Formula & Symmetry & Case & Method & Remark & Result \\
\hline
Mg$_{3}$Cu$_{2}$Zn$_{2}$P$_{4}$(10-10) slab & #164 & outermost layer a half layer of Mg, subsurface CuZnP$_{2}$ & r²SCAN & - & γ$_{surf}$ 0.83 J/m2 \\
Li$_{2}$GeO$_{3}$ & #36 & Mg substitutional on Li, in the growth that favours it most & r2SCAN with HSE06 band edges & - & formation energy E$_{f}$ of the defect with charge +1 for a Fermi level at the top of the valence band -3.16 eV; formation energy E$_{f}$ of the defect with charge -1 for a Fermi level at the top of the valence band 6.45 eV \\
ErMoO4Cl & C2/m & Er vacancy & HSE & 4f levels left out & (2−/1−) charge transition level above the VBM 2.11 eV; (2−/1−) charge transition level below the CBM 1.64 eV; (3−/2−) charge transition level above the VBM 2.29 eV; (3−/2−) charge transition level below the CBM 1.47 eV \\
TiGe$_{2}$(11-21) slab & #180 & outermost layer TiGe$_{2}$, subsurface TiGe$_{2}$ and TiGe$_{2}$ & r²SCAN & - & electron work function 4.20 eV \\
SnS$_{2}$ & #166 & - & r2SCAN+rVV10 & - & energy of exfoliation 15.8 meV Å⁻²; layer exfoliation energy (ΔE$_{exf}$) 61 meV atom⁻¹; exfoliation energy E$_{exf}$ referenced to a more stable stacking sequence 16.0 meV Å⁻² \\
zinc-blende CdTe & - & Ag–vacancy complex (Ag$_\text{Cd}$–V$_\text{Cd}$) & HSE & Ag_Cd–v_Cd(-3) is lower with its parts further apart; Ag_Cd–v_Cd can rearrange into a lower defect & complex binding energy ((Ag$_\text{Cd}$–V$_\text{Cd}$)$^{3-}$ from Ag$_\text{Cd}^{1-}$ + V$_\text{Cd}^{2-}$, positive if bound) -0.64 eV \\
tetragonal BiOCl & P4/nmm & C on O's site & r2SCAN+rVV10 with HSE06 band edges & further charges may be stable & E$_{ZPL}$ (hole capture, initial charge +2) 1.92 eV; Franck-Condon shift d$_{FC}$ for capture of a hole by a center of charge +2 0.62 eV; mean phonon energy E$_{ph}$ for capture of a hole by the +2 charge state 72 meV; ΔE$_{b}$ (classical, nonradiative hole capture, q = +2) 0.68 eV; PL peak position for radiative hole capture by the +2 charge state 1.30 eV; emission FWHM at 300 K for hole capture in charge state +2 0.53 eV \\
CoSnBr6 & C2/c & - & r2SCAN+U+rVV10 & - & energy of exfoliation 12.9 meV Å⁻²; layer exfoliation energy (ΔE$_{exf}$) 60 meV atom⁻¹; ionisation energy I of the free-standing layer 7.24 eV \\
rhodochrosite (manganese(II) carbonate) & R-3c & (01-12) surface, outermost layer a half layer of CO, subsurface O, from the bulk band edges & HSE & - & E$_{vac}$ − E$_{CBM}$ 2.39 eV \\
YBi(PO$_{4}$)$_{2}$ & #119 & Zr substitutional on Y & HSE & - & (0/1+) charge transition level above the VBM 4.38 eV; (0/1+) charge transition level below the CBM 1.86 eV \\
2H-AlN & - & O–Si complex (O$_\text{N}$–Si$_\text{Al}$) & PBE0 & at or just beyond a band edge in HSE06 & (2−/1−) charge transition level above the VBM 6.07 eV; (2−/1−) charge transition level below the CBM 0.25 eV \\
ordered Ba$_{0.8}$Sr$_{0.2}$O & #87 & N substitutional on O, site 2b at 0 0 0.5 & HSE & - & (1−/0) charge transition level above the VBM 2.22 eV; (1−/0) charge transition level below the CBM 1.27 eV \\
Ba$_{2}$Ag(PO$_{4}$)$_{2}$(001) slab & #12 & outermost layer O, subsurface O and Ba & r²SCAN & - & out-of-plane displacement of outer oxygen atoms (positive away from the slab centre) -0.03 Å \\
YSi$_{3}$N$_{5}$ & #19 & S substitutional on N, site 4a at 0.18 0.7 0.7 & r2SCAN with HSE06 band edges & - & emission FWHM at 300 K for hole capture in charge state -1 0.69 eV \\
PdGeSi (Si content 75%) & #62 & substitutionally disordered alloy & r²SCAN & - & mixing energy per atom (ΔE$_{mix}$) 3.8 meV atom⁻¹; mixing enthalpy interaction parameter 0.040 eV per shared site; mass per unit volume 8.00 g/cm³; relative excess volume V^E/V$_{Vegard}$ 0.1 % \\
Ca$_{2}$P$_{2}$S$_{6}$ & #14 & N substitutional on S, site 4e at 0.08 0.19 0.93 & r2SCAN with HSE06 band edges & - & (0/1+) charge transition level above the VBM 0.78 eV; (0/1+) charge transition level below the CBM 3.44 eV; (1−/0) charge transition level above the VBM 1.14 eV; (1−/0) charge transition level below the CBM 3.09 eV \\
ZrMn4Al8 & I4/mmm & (100) surface, ending in Al over Al and 4 Mn & r²SCAN & - & electron work function 4.41 eV \\
ordered Zr$_{0.75}$Ti$_{0.25}$O$_{2}$ & #121 & - & r2SCAN with HSE06 band edges & only lower bounds & n-type doping limit below the CBM 0.64 eV \\
Mn$_{3}$NiN antiperovskite(111) slab & - & outermost layer a half layer of N, subsurface Mn$_{3}$Ni & r²SCAN & - & local magnetic moment of the topmost Ni atoms 0.54 Bohr magnetons \\
monoclinic LaTaO$_{4}$(012) slab & - & outermost layer O, subsurface 2 O & r²SCAN & - & occupied surface-state energy relative to the VBM 0.29 eV; mean tensile surface stress (τ$_{11}$ + τ$_{22}$)/2 1.8 N/m \\
BaW$_{2}$TeO$_{9}$ & #4 & Te-site vacancy & r2SCAN with HSE06 band edges & - & zero-phonon line for electron capture in charge state -3 2.32 eV; reorganisation energy λ for electron capture by a centre of charge -3 1.54 eV; average phonon energy ⟨ħω⟩ for electron trapping at a defect of charge -3 52 meV; lower bound on the Huang–Rhys factor S for electron capture in charge state -3 29.9; classical barrier for nonradiative electron capture in the -3 charge state 0.10 eV; PL peak position for radiative electron capture by the -3 charge state 0.78 eV \\
CaTi2O4-type MgCr$_{2}$O$_{4}$(130) slab & - & outermost layer O, subsurface Mg & r2SCAN+U & - & γ$_{surf}$ 1.48 J/m2 \\
Mg0.25Cu0.75WO4 & P2/c & random alloy & r²SCAN & The cell didn't keep the structure that is given, since it was strained by 6%, so its values are those of a distorted form & E$_{f}$ -2.00 eV/atom \\
CsTi2Cl7 & P21/m & (10-1) surface, ending in Cl over 2 Cl & r2SCAN+U+rVV10 & - & occupied surface-state energy relative to the VBM 0.11 eV; mean tensile surface stress (τ$_{11}$ + τ$_{22}$)/2 0.1 N/m \\